{"compound": "spinel Al2Se4Zn", "method": "r2SCAN meta-GGA", "remark": "doubtful: it includes the strain energy of another functional's geometry", "ΔEf [eV per atom]": -0.95}
{"compound": "monoclinic Ge2Si2TaW", "space_group": "No. 12", "method": "r2SCAN meta-GGA", "remark": "doubtful: it includes the strain energy of another functional's geometry", "ΔEf [eV per atom]": -0.14}
{"compound": "monoclinic titanium niobium nitride Ti2NbN3", "space_group": "No. 12", "method": "GGA-PBE", "ΔEf [eV per atom]": -1.50}
{"compound": "trigonal ordered Cd0.5Hg0.5Te", "space_group": "No. 156", "method": "PET-OMat-S (machine-learned potential)", "ΔEf [eV per atom]": -0.31}
{"compound": "Zr2MoWTe16", "space_group": "I422", "method": "SCAN", "remark": "doubtful: it includes the strain energy of another functional's geometry", "ΔEf [eV per atom]": -0.32}
{"compound": "monoclinic Ge5PbSi3Sn", "space_group": "No. 8", "method": "DFT-LDA", "ΔEf [eV per atom]": 0.10}
{"compound": "triclinic B4CuIr4Pd2Zn", "space_group": "No. 1", "method": "GGA-PBE", "ΔEf [eV per atom]": -0.27}
{"compound": "orthorhombic lead germanide PbGe3", "space_group": "No. 63", "method": "GGA-PBE", "ΔEf [eV per atom]": 0.14}
{"compound": "Mg2Zn2S3Se", "space_group": "P3m1", "method": "revPBE", "remark": "doubtful: it includes the strain energy of another functional's geometry", "ΔEf [eV per atom]": -1.03}
{"compound": "hexagonal chromium molybdenum nitride CrMoN2", "space_group": "No. 194", "method": "revPBE", "remark": "doubtful: it includes the strain energy of another functional's geometry", "ΔEf [eV per atom]": -0.47}
{"compound": "Sn3S5Se", "space_group": "P3m1", "method": "PBE+D3(BJ)", "ΔEf [eV per atom]": -0.50}
{"compound": "monoclinic ordered W0.5Mo0.5SSe", "space_group": "No. 6", "method": "PET-OMAD-S+D3(BJ) (machine-learned potential)", "ΔEf [eV per atom]": -0.85}
{"compound": "monoclinic MgN6Si3Zn2", "space_group": "No. 8", "method": "PET-OMAD-S+D3(BJ) (machine-learned potential)", "ΔEf [eV per atom]": -0.82}
{"compound": "3R-S2Ta", "system": "two-dimensional (2D) nanosheet, 1L", "method": "DFT-LDA", "remark": "doubtful: it includes the strain energy of another functional's geometry", "ΔEf [eV per atom]": -1.18}
{"compound": "tetragonal ordered K0.5Na1.5Se", "space_group": "No. 115", "method": "DFT-LDA", "ΔEf [eV per atom]": -1.15}
{"compound": "rucklidgeite (Bi2PbTe4)", "method": "PET-OMat-S (machine-learned potential)", "remark": "doubtful: it includes the strain energy of another functional's geometry", "ΔEf [eV per atom]": -0.27, "expt.": "formation enthalpy -168.5 kJ/mol (298 K)"}
{"compound": "monoclinic ordered Si2Ge0.5Sn0.5C", "space_group": "No. 6", "method": "PET-MAD-S 1.6 (machine-learned potential)", "ΔEf [eV per atom]": 0.35}
{"compound": "PtAuSn6Ge2", "space_group": "P1", "method": "PET-OMat-S (machine-learned potential)", "ΔEf [eV per atom]": -0.13}
{"compound": "orthorhombic ordered Zr0.5Ti0.5Si", "space_group": "No. 31", "method": "GGA-PBEsol", "ΔEf [eV per atom]": -0.92}
{"compound": "cubic sodium lithium selenide NaLiSe", "space_group": "No. 216", "method": "GGA-PBE", "ΔEf [eV per atom]": -1.11}
{"compound": "rhombohedral GeSb2Se4", "space_group": "No. 160", "method": "AM05", "remark": "doubtful: it includes the strain energy of another functional's geometry", "ΔEf [eV per atom]": -0.23}
{"compound": "orthorhombic AsCa2Cd2I2Sb", "space_group": "No. 42", "method": "GGA-PBE", "ΔEf [eV per atom]": -0.73}
{"compound": "orthorhombic ordered Ba0.5Sr0.5PbO3", "space_group": "No. 44", "method": "MACE-MPA-0 (machine-learned potential)", "ΔEf [eV per atom]": -1.86}
{"compound": "monoclinic ordered In0.2Al0.8P0.5Sb0.1As0.4", "space_group": "No. 8", "method": "r2SCAN meta-GGA", "ΔEf [eV per atom]": -0.56}